DFT results

gas-phase reaction CH3CHNH → CH3CHN + H
functional: a collision-limit estimate on PBE0-D3(BJ) with Lindemann falloff
remark: not checked against measurements
log10 of an upper bound on the rate constant in s⁻¹ (300 °C, in 100 Pa of N2): -16.3

the gas-phase reaction MoF5 → MoF4 + F
functional: a collision-limit estimate on ωB97M-V//PBE0-D3(BJ) with Lindemann falloff
remark: not checked against measurements
log10 of an upper bound on the rate constant in s⁻¹ (300 °C, in 100 Pa of N2): -18.1

gas-phase reaction TaF5 → TaF4 + F
functional: a collision-limit estimate on r²SCAN-D4//PBE0-D3(BJ) with Lindemann falloff
remark: not checked against measurements
log10 of an upper bound on the rate constant in s⁻¹ (300 °C, in 100 Pa of N2): -35.5

the gas-phase reaction CH3NCO → CH3 + NCO
functional: a collision-limit estimate on ωB97M-V//PBE0-D3(BJ) with Lindemann falloff
remark: not checked against measurements
log10 of an upper bound on the rate constant in s⁻¹ (300 °C, in 100 Pa of N2): -17.7